reaction AlH2(Cp)* → AlH2* + (Cp)* on Al/Co-terminated CoAl(110) by rev-vdW-DF2 (remark: the program warned about an electronic state) -> Al-C distance in the transition state (breaking bond) 3.08 Å, magnitude of the transition state's imaginary frequency (rigid slab) 104 cm-1, net Bader charge on the adsorbate in the transition state -0.33 e, zero-point correction to the forward barrier -0.03 eV
amorphous 2:1:1 indium-gallium-zinc oxide, Ga atom (bonded to 4 O; 2.71 Å from the defect) at interstitial H (charge -1; as H on metal; nearest metals Zn at 1.7 Å, In at 2.0 Å, Ga at 2.7 Å, In at 3.2 Å and In at 3.3 Å) by r2SCAN (remark: not checked against measurements; a learned potential made the glass; usually not the lowest form at this charge; without the cell's charged background, about 0.2 eV higher per unit of positive charge; with the core hole its sign may differ) -> initial-state Ga 1s binding-energy shift (relative to its element's mean in the defect-free film) 0.28 eV, initial-state Ga 1s binding-energy shift (relative to the same atom without the defect) 0.04 eV
OH-terminated α-cristobalite SiO$_2$(101) with 4.9 single Si-OH groups per nm², band of the antisymmetric C-H stretch of CH3 bonded to N (the higher in wavenumber of 2 such; 3 modes per cell) at the reacting site before the step O-Hf(C5H5)(NMe2)2* → O-HfH(C5H5)(NMe2)* + MeN=CH2 (earlier: HfCp(NMe2)3 binds at O-H and loses NMe2 as HNMe2), cell area 1.6 nm² by rev-vdW-DF2 -> mean length of the stretching bonds 1.101 Å
Ir [Fm-3m], free-standing 0.84 nm diameter [100] nanowire, 15 atoms per repeat, 300 K, current along the wire by PBEsol on rescaled r2SCAN geometries (remark: not checked against measurements; the relaxation wasn't fully converged; functionals differ widely on its moments) -> ballistic conductance 10.0 G₀, ballistic conductance per cross-sectional area 1.41 ×10¹⁵ S/m², ratio to the bulk's ballistic conductance per area 0.683, ratio to the bulk's conductivity (at the same constant relaxation time) 0.211
Zn4SeS3 [P-43m], As on Se's site, an ordered alloy by HSE06 (remark: the host's gap may be too narrow; not checked against measurements) -> transition level above valence band (+1/0) 0.50 eV, transition level below conduction band (+1/0) 2.53 eV, transition level above valence band (0/-1) 0.93 eV, transition level below conduction band (0/-1) 2.10 eV
Mo(NMe2)4 adsorbed on Ru(0001), with a full layer of H in fcc hollows, undissociated, 0.99 molecules/nm² by r2SCAN+rVV10 (remark: at best metastable, as a reacted form is lower in r2SCAN+rVV10) -> deformation energy of the surface 0.00 eV, deformation energy of the adsorbate 0.05 eV, interaction energy of the deformed adsorbate and surface -1.44 eV, nonlocal dispersion term of the adsorption energy -0.69 eV
H-type WSe$_2$/MoSe$_2$ heterobilayer with AbA/BaB stacking (bottom/top), notation starts at the bottom, capitals mark anions, common in-plane lattice imposed, charge added by symmetric dual gating, carriers thermalized at 300 K, structure kept fixed by rev-vdW-DF2 (remark: not checked against measurements; rough if the carriers fill a light pocket) -> Fermi level minus the valence band maximum with 3×10¹³ holes per cm² -41 meV, Fermi level minus the valence band maximum with 1×10¹³ holes per cm² 6 meV, Fermi level minus the valence band maximum with 0.3×10¹³ holes per cm² 43 meV, Fermi level minus the conduction band minimum with 0.3×10¹³ electrons per cm² -70 meV, Fermi level minus the conduction band minimum with 1×10¹³ electrons per cm² -37 meV, Fermi level minus the conduction band minimum with 3×10¹³ electrons per cm² -2 meV
reaction MoH(Cp)* → MoH* + (Cp)* on Mo(111) by rev-vdW-DF2 (remark: this method missed its lab check) -> activation barrier from the adsorbed reactant 0.99 eV
Cu$_2$O [Pn$\bar{3}$m, cubic], Br$_{O}$ by r2SCAN (remark: this charge state isn't settled) -> distance from the Br atom to its nearest neighbour, Cu (charge +1) 2.33 Å, displacement of the Br atom from the lattice site (charge +1) 0.84 Å, distance from the Br atom to its nearest neighbour, Cu (charge 0) 2.34 Å, displacement of the Br atom from the lattice site (charge 0) 0.90 Å
amorphous HfO$_2$ film surface with an areal OH density of 6.7/nm², reaction HfCl4 → HfCl3* + Cl* at a full inhibitor layer of butylamine (bound by BuNH2 + OH* → C4H10N* + H2O; 4.2 per nm²), 1.19 nm² supercell by rev-vdW-DF2//r2SCAN+rVV10 (remark: not checked against measurements; from a constrained structure, not a true saddle; one patch of a glass that a learned potential made; other bonds change too) -> transition-state energy (relative to the separated reactants) -1.39 eV, shift of the transition-state energy by the inhibitor (inhibited less uninhibited surface, each at its best site) 0.37 eV
Mo(CO)6 adsorbed on β-Si3N4(0001) with 6.0 OH and 6.0 NH per nm², coverage 0.67 per nm², intact by r2SCAN+rVV10 (remark: not checked against measurements; the surface is metastable, as it has a lower form) -> adsorption energy (negative if bound) -0.65 eV
aqueous cleavage of the Al-F bond of [AlF(H2O)4-F]⁺ by F⁻, 3 additional explicit water molecules, 1 M etchant, pathway in which the metal first binds the incoming group by DLPNO-CCSD(T)/CBS//B3LYP-D4 plus ωB97M-V/SMD solvation (remark: this method missed its lab check; the change with temperature is unreliable; ωB97M-V's barriers on metals are below measured ones) -> log10 of the Eyring rate per bond in s⁻¹ (80 °C, 1 mol/L of etchant) 2.6
ferroelectric orthorhombic ZrO$_2$, Al$_{Zr}$ by HSE06 -> distance from the Al atom to its nearest neighbour, O (charge +1) 1.84 Å, displacement of the Al atom from the lattice site (charge +1) 0.47 Å, distance from the Al atom to its nearest neighbour, O (charge -1) 1.91 Å, displacement of the Al atom from the lattice site (charge -1) 0.26 Å
strained Si(001)-2x1:H (+1.5% in-plane, negative for compression), neutral P atom on Si's site, 2.44 nm² surface cell by r2SCAN+rVV10 (remark: this method missed its lab check) -> segregation energy from the ninth atomic layer to the sixth atomic layer (negative if favourable) -0.02 eV, segregation energy from the ninth atomic layer to the top atomic layer, with that site's H gone to the gas as ½ H2 (negative if favourable) -0.63 eV
the aqueous equilibrium [Al(H2O)6]³⁺ + C4H5NO4²⁻ ⇌ [Al(C4H5NO4)(H2O)3]⁺ + 3 H2O, ligand, in any protonation state: L-aspartate by LC-ωPBE-D3(BJ)/SMD//B3LYP-D4 with no outer waters (remark: the same calculation in ωB97M-V/SMD missed its lab check; the method's mean absolute error on like measurements is 8.8 log units) -> log10 of the binding constant at 25 °C 33.6
4H-SiC, Ta$_{i}$, polytype 4H, defect charge 0, total spin 1/2, point group close to C3v by PBEsol on HSE06 geometries -> net spin on all the C atoms 0.33 electrons, net spin on all the Si atoms 0.34 electrons, net spin on all the Ta atoms 0.33 electrons